Calculated properties

crystal  case  functional  remark  s-projected atomic spin population (PAW sphere) [electrons]  α minus β p-electron population in the atom's PAW sphere [electrons]  atomic d spin population ρd within the PAW radius [electrons]
non-crystalline InGaZnO4 formed by cooling at 3 kelvin per picosecond  Ga atom (neighbours O at 1.84, 1.89 and 1.89 Å; nearest metal Zn at 2.95 Å; 1.84 Å from the defect) with the most spin in its sphere at an O vacancy (charge +1; the missing O was bonded to 1 Ga and 2 Zn; nearest metals Ga at 1.8 Å, Zn at 2.1 Å, Zn at 2.1 Å, Zn at 3.2 Å and Zn at 3.5 Å)  DFT-r2SCAN  a learned potential made the glass; this form is never the stable one in HSE06  0.115  0.120  0.001